Simulation summary

[LAK on r2SCAN geometries] InGaZnO4 quenched into the amorphous state at 270 K ps⁻¹, O atom (bonded to 2 In, 1 Ga and 1 Zn at 1.89 to 2.35 Å), quenched structure 3, no defects (remark: such values missed their lab check; a learned potential made the glass; the sign means little, as η is near 1): ¹⁷O quadrupole coupling C_Q (eQV_zz/h) = 2.93 MHz